When *MoO₂I₂ → *MoOI₂ + *O on NH*-precovered Mo(321), 12.6 NH* nm⁻² (1.11 nm² cell) is calculated with optB88-vdW//rev-vdW-DF2 (remark: the same calculation in rev-vdW-DF2 missed its lab check on clean surfaces' barriers; the barrier may be too high, as the path starts above the reactants' lowest state; the layer rearranges into a higher form than its reference, and a lower one may exist), the energy of the transition state relative to the gas-phase reactant is -3.04 eV and the energy of the transition state less that on the clean surface, both relative to the gas is 3.71 eV.